DFT results

Task: estimate the MS-PBEl result for tetragonal BaLuCuFeO5 (P4mm) (uniaxial strain ε = +0.75% along [110]) (remark: not the ground state).
Answer: net spin moment 0.5 Bohr magnetons per atom

Q: What does PBEsol give for tetragonal Mn2RuGa (P4/mmm) (pressure: 2 GPa)?
A: The net spin moment is 0.0 Bohr magnetons per atom.
Measurements on Mn2RuGa (C1b, F-43m) find a saturation moment per atom of 0.1 μB (cubic film).

Task: estimate the PBEsol result for trigonal Co2Cu3In5 (P3m1) (pressure: 12 GPa) (remark: doubtful: the run may have ended in a false, metastable or unconverged electronic or spin state).
Answer: net spin moment 0.1 Bohr magnetons per atom

Q: What does WC give for Au7Co (Fm-3m) (on the lattice of Ir7Co)?
A: The net spin moment is 0.1 Bohr magnetons per atom.

Q: What does mTASK give for hexagonal MnB2 (P6/mmm) (uniaxial strain ε = +2.4% along [0001])?
A: The net spin moment is 0.0 Bohr magnetons per atom.
When unstrained MnB2 (AlB2 type, P6/mmm) is measured, the saturation moment per atom is 0.0633 μB.

Task: estimate the PBEsol result for tetragonal La2MnFe3As4 (P-4m2) (remark: not the ground state).
Answer: net spin moment 0.4 Bohr magnetons per atom

Task: estimate the PBEsol result for rhombohedral Cd2CrAl3O8 (R-3m) ([11-20]–[0001] shear strain: +1.12%).
Answer: net spin moment 0.2 Bohr magnetons per atom

Q: What does PBEsol give for tetragonal V8FeCoZn2 (I4/mmm)?
A: The net spin moment is 0.1 Bohr magnetons per atom.

Task: estimate the PBEsol result for tetragonal Ti4IrCo (P4/mmm) ([100]–[001] shear strain: +1.2%) (remark: doubtful).
Answer: net spin moment 0.0 Bohr magnetons per atom

Q: What does LDA give for Ni7Cu2 (P-31m) (at 12 GPa)?
A: The net spin moment is 0.4 Bohr magnetons per atom.

Q: What does OFR2 give for hexagonal U3O8 (initial symmetry P-62m)?
A: The net spin moment is 0.2 Bohr magnetons per atom.

Q: What does BEEF-vdW give for tetragonal CrCo2Ir2ZnGa2 (P4mm)?
A: The net spin moment is 0.4 Bohr magnetons per atom.

Q: What does r²SCAN give for orthorhombic Y2TiFe3Ge4 (C222)?
A: The net spin moment is 0.7 Bohr magnetons per atom.

Task: estimate the MS2 result for orthorhombic TiAgCoCu (Pmmm) (using the TiRhCoCu cell parameters).
Answer: net spin moment 0.1 Bohr magnetons per atom

Q: What does HISS give for RuTaO4 (P2/c)?
A: The net spin moment is 0.2 Bohr magnetons per atom.

Task: estimate the r²SCAN result for orthorhombic BaGd2NiO5 (Immm).
Answer: net spin moment 1.8 Bohr magnetons per atom

Q: What does HSE03 give for monoclinic Co3Pt2Cu2 (C2/m)?
A: The net spin moment is 1.0 Bohr magnetons per atom.

Q: What does r²SCAN give for tetragonal GdMnRuGe2 (I-4m2) (biaxial ε∥ = +3%, (001) plane)?
A: The net spin moment is 0.9 Bohr magnetons per atom.

Task: estimate the r²SCAN result for WIr2Co (I4/mmm).
Answer: net spin moment 0.5 Bohr magnetons per atom